Simulation summary

At the r²SCAN on HSE06 geometries level, a gallium monovacancy next to a manganese dopant on a gallium site (V_Ga–Mn_Ga) in wurtzite gallium mononitride (P6_3mc) (charge -2, spin 3/2, about Cs symmetry, nucleus: Ga with 4 N at 1.94 to 1.96 Å, 3.21 Å from the atom with the most spin, mean of 2 alike) (remark: may be spin-contaminated) shows a quadrupole coupling eQVzz/h of ⁶⁹Ga of 4.80 MHz and a net spin on the atom (in its Voronoi cell) of 0.003 electrons.